Calculations on Zr on Ru's site at the top of the slip by [001] on (110) in RuAl (space group Pm-3m) with DFT (r2SCAN) (remark: not checked against measurements; the reference site may not be converged; this method probably overstates the magnetism; the straight path's top, though a path that relaxes sideways is lower) yield a segregation energy at the site closest to the fault plane (negative = bound) of -0.412 eV. Calculations on Ti substituting for Cu at the unstable stacking fault for 1/2[1-10] slip on (110) in copper (Cu) (space group Fm-3m) with DFT (r2SCAN) (remark: not checked against measurements; the reference site may not be converged) yield a segregation energy at the site closest to the fault plane (negative = bound) of -0.010 eV and a segregation energy at the lowest-energy site near the fault (negative = bound) of -0.109 eV. With RPBE on r²SCAN geometries, we obtain for Cd on Al's site at the top of the slip by 1/6[11-2] on (111) in Al (space group Fm-3m) (remark: not checked against measurements) a segregation energy at the site closest to the fault plane (negative = bound) of -0.063 eV. With r²SCAN (VASP), we obtain for Zn substituting for Ag at an intrinsic stacking fault (ISF) on (111) in silver (Ag) (space group Fm-3m) (remark: not checked against measurements) a segregation energy at the site closest to the fault plane (negative = bound) of -0.006 eV. With PBEsol on r²SCAN geometries, we obtain for Fe on Ga's site at the antiphase boundary on (110) in GaSb (space group F-43m) (charge 0) (remark: not checked against measurements) a segregation energy at the site closest to the fault plane (negative = bound) of 0.125 eV and a segregation energy at the lowest-energy site near the fault (negative = bound) of -0.049 eV. Calculations on interstitial boron at a coherent (111) twin boundary in rhodium (Rh) (space group Fm-3m) with PBEsol on r²SCAN geometries (remark: not checked against measurements) yield an E_seg at the most favorable fault site, negative for attraction to the fault of 0.219 eV and a segregation energy at the lowest-energy site near the fault (negative = bound) of 0.027 eV. Calculations on Cu on an interstitial site at the deformation-type I2 stacking fault on (0001) in indium nitride (InN) (space group P6_3mc) (in the q = +1 charge state) with PBEsol on r²SCAN geometries (remark: not checked against measurements) yield a minimum segregation energy over sites in the planar fault, for the side of the polar fault on which the defect has the lower energy, negative if bound to the fault of -0.086 eV. Calculations on interstitial He at the (110) antiphase boundary in gallium phosphide (GaP) (space group F-43m) (after a lateral shift from the ideal structure, charge state 0) with r²SCAN (VASP) (remark: not checked against measurements) yield an E_seg at the most favorable fault site, negative for attraction to the fault of 0.014 eV and a segregation energy at the lowest-energy site near the fault (negative = bound) of -0.029 eV. With HSE06 on r²SCAN geometries, we obtain for Fe substituting for Al at the (110) antiphase boundary in aluminum arsenide (AlAs) (space group F-43m) (after a lateral shift from the ideal structure, charge state 0) (remark: not checked against measurements) a segregation energy at the site closest to the fault plane (negative = bound) of -0.309 eV. Calculations on substitutional Zr solute on the Os site at the (0001) deformation fault (I2) in osmium (Os) (space group P6_3/mmc) with RPBE on r²SCAN geometries (remark: not checked against measurements) yield a segregation energy at the site closest to the fault plane (negative = bound) of -0.644 eV. Calculations on Al_Sc at the (111) CTB in scandium trialuminide (Al3Sc) (space group Pm-3m) (mirror twin) with PBEsol on rescaled r²SCAN geometries (VASP) (remark: not checked against measurements) yield a segregation energy at the site closest to the fault plane (negative = bound) of -0.118 eV. Calculations on Co in place of one Ta atom in the top plane of the Ta(110) surface with RPBE on rescaled rev-vdW-DF2 geometries (remark: the same calculation in rev-vdW-DF2 missed its lab check on pure metals; a lower magnetic state may have been missed; reference state: a lower magnetic state may have been missed) yield an energy of the impurity at this site relative to the same kind of site 4.6 Å deep (negative means more stable here) of -0.26 eV. With RPBE on r²SCAN geometries, we obtain for substitutional Nb solute on the Ru site at the (0001) deformation fault (I2) in ruthenium (Ru) (space group P6_3/mmc) (remark: not checked against measurements) a segregation energy at the site closest to the fault plane (negative = bound) of -0.227 eV. With PBEsol on r²SCAN geometries, we obtain for substitutional Br on the O site at the (10-10) IDB* in zinc oxide (ZnO) (space group P6_3mc) (in the q = +1 charge state) (remark: not checked against measurements) a segregation energy at the site closest to the fault plane (negative = bound) of -0.057 eV. With HSE06 on r²SCAN geometries (VASP), we obtain for B substituting for Ge at an extrinsic stacking fault (ESF) on (111) in germanium (Ge) (space group Fd-3m) (charge state 0, with its electron or hole retained, as under heavy doping) (remark: not checked against measurements; the cell has little or no gap) a segregation energy at the site closest to the fault plane (negative = bound) of -0.006 eV. With HSE06 on r²SCAN geometries, we obtain for Mg on Al's site at the prismatic stacking fault on (11-20) in AlN (space group P63mc) (with a shift of 1/2[1-101], charge -1) (remark: not checked against measurements) a segregation energy at the site closest to the fault plane (negative = bound) of -0.237 eV.